{"compound": "a-InGaZnO₄ at a low density of 4.75 g/cm³", "system": "O atom (neighbours Zn at 1.89 Å (which has 4 O), In at 2.06 Å (5 O), In at 2.10 Å (5 O)), undefected host, quenched structure no. 5, broadening width 1 eV, energies corrected to reproduce the experimental peak in ZnO", "method": "r2SCAN with half a core hole", "remark": "such values missed their lab check; a learned potential made the glass", "onset of the O K-edge absorption (where the cross-section reaches 0.25 Mb) [eV]": 531.43, "centroid of the O K-edge absorption (over 528 to 548 eV) [eV]": 538.44, "peak energy of the O K-edge absorption (1st of 3 peaks) [eV]": 533.6, "peak energy of the O K-edge absorption (2nd of 3 peaks) [eV]": 536.2, "peak energy of the O K-edge absorption (3rd of 3 peaks) [eV]": 538.3}